{"compound": "monoclinic SrMg₅Te₆", "space_group": "C2/m", "method": "GGA-PBEsol", "aggregate shear-wave velocity VS [km s⁻¹]": 2.365, "θD from the mean sound velocity [K]": 259.1}
{"compound": "hexagonal VNiC", "space_group": "P6̄2m", "method": "GGA-PBEsol", "aggregate shear-wave velocity VS [km s⁻¹]": 4.319, "θD from the mean sound velocity [K]": 694.9}
{"compound": "V3Si2Ge4", "space_group": "C2", "method": "MACE-MPA-0 (machine-learned potential)", "aggregate shear-wave velocity VS [km s⁻¹]": 4.234, "θD from the mean sound velocity [K]": 579.9}
{"compound": "trigonal ordered Ga₀.₂₅Al₀.₇₅P₀.₇₅Sb₀.₂₅", "space_group": "P3m1", "method": "HSE", "aggregate shear-wave velocity VS [km s⁻¹]": 3.642, "θD from the mean sound velocity [K]": 426.9}